Simulation summary

compound, space group, functional, result
Sc6Ni18Ge11, Immm, "r2SCAN, quasi-harmonic to first order", "αV/3 at 300 K (r2SCAN) 12.6 ppm/°C; mean αL (r²SCAN, 300–1000 K) 13.4 ppm/°C; average Grüneisen parameter at 300 K (r2SCAN) 2.03; αV BT (300 K, r²SCAN) 6.01 MPa/K"
B2 ScCo, -, "r2SCAN, quasi-harmonic to first order", "αV/3 at 300 K (r2SCAN) 11.2 ppm/°C; mean αL (r²SCAN, 300–1000 K) 12.0 ppm/°C; average Grüneisen parameter at 300 K (r2SCAN) 1.32; αV BT (300 K, r²SCAN) 3.29 MPa/K"
Ni5 O4 S1, "P63/mmc, #194", "r2SCAN, quasi-harmonic to first order", "αV/3 at 300 K (r2SCAN) 11.4 ppm/°C; mean αL (r²SCAN, 300–1000 K) 12.8 ppm/°C; average Grüneisen parameter at 300 K (r2SCAN) 1.75; αV BT (300 K, r²SCAN) 6.19 MPa/K"
Al2 Mn1 Ni1, "P4/mmm, #123", "r2SCAN, quasi-harmonic to first order", "αV/3 at 300 K (r2SCAN) 14.3 ppm/°C; mean αL (r²SCAN, 300–1000 K) 15.4 ppm/°C; average Grüneisen parameter at 300 K (r2SCAN) 1.62; αV BT (300 K, r²SCAN) 4.74 MPa/K"
Co4 Sc3 Ti1, "Im-3m, #229", "r2SCAN, quasi-harmonic to first order", "αV/3 at 300 K (r2SCAN) 10.1 ppm/°C; mean αL (r²SCAN, 300–1000 K) 10.8 ppm/°C; average Grüneisen parameter at 300 K (r2SCAN) 1.29; αV BT (300 K, r²SCAN) 3.34 MPa/K"
DyMg2Zn, F-43m, "r2SCAN, quasi-harmonic to first order", "αV/3 at 300 K (r2SCAN) 17.1 ppm/°C; mean αL (r²SCAN, 300–1000 K) 17.8 ppm/°C; average Grüneisen parameter at 300 K (r2SCAN) 1.43; αV BT (300 K, r²SCAN) 2.63 MPa/K"
B3 O6 Tb1, "Pca21, #29", "r2SCAN, quasi-harmonic to first order", "αV/3 at 300 K (r2SCAN) 5.7 ppm/°C; mean αL (r²SCAN, 300–1000 K) 7.8 ppm/°C; average Grüneisen parameter at 300 K (r2SCAN) 0.96; αV BT (300 K, r²SCAN) 2.48 MPa/K; linear thermal expansion coefficient along the a axis at 300 K (r2SCAN) 5.1 ppm/°C; axial thermal expansivity along b at T = 300 K from r²SCAN 7.6 ppm/°C"
O4 Rh2 Zn1, "Fd-3m, #227", "r2SCAN, quasi-harmonic to first order", "αV/3 at 300 K (r2SCAN) 5.2 ppm/°C; mean αL (r²SCAN, 300–1000 K) 6.6 ppm/°C; average Grüneisen parameter at 300 K (r2SCAN) 1.09; αV BT (300 K, r²SCAN) 3.03 MPa/K"